Simulation summary

According to r2SCAN with HSE06 band edges, the point defect La_{Ba} in BaSr4Au2O8 (I4/mmm) (defect formation energy minimized over growth conditions) (remark: further charges may be stable) has a defect formation energy E^f for a mid-gap Fermi level of 0.72 eV.

According to r2SCAN with HSE06 band edges, the point defect Ca_{Mg} in CaMg2N2 (P-3m1) (defect formation energy minimized over growth conditions) has a defect formation energy E^f for a mid-gap Fermi level of 0.79 eV.

According to r2SCAN with HSE06 band edges, the point defect F_{i} in CaZnF4 (I41/a) (defect formation energy minimized over growth conditions) (remark: further charges may be stable) has a defect formation energy E^f for a mid-gap Fermi level of -0.27 eV.

At the r2SCAN+rVV10 with HSE06 band edges level, the point defect Nb_{W} in WO2Cl2 (Pmc21) (in equilibrium with the competing phases the host would decompose into) shows a defect formation energy E^f for a mid-gap Fermi level of 1.74 eV.